Calculated properties

Compound, Symmetry, Method, Result
rhombohedral Hf4C3, "R-3m, rhombohedral", r2SCAN meta-GGA, equilibrium crystal shape (ECS) elongation 1; Wulff shape flatness 1.237; fractional area of the dominant set of symmetry-equivalent faces on the Wulff polyhedron 46 %; Wulff-averaged surface energy 1.98 J/m²; nanoparticle formation energy (size 5 nm) -0.705 eV atom⁻¹
tetragonal AlNaSe2, "I-42d, tetragonal", HSE06 hybrid DFT, calculated band gap E_g 3.68 eV
spinel Sc2MnS4, -, r2SCAN meta-GGA, magnetic moment per atom 0.00 Bohr magnetons per atom
monoclinic BaGeO3, "P21/c, monoclinic", r2SCAN meta-GGA, ε_STH − ε_VBM 2.51 eV; stabilisation energy of the self-trapped hole relative to the delocalised hole 0.92 eV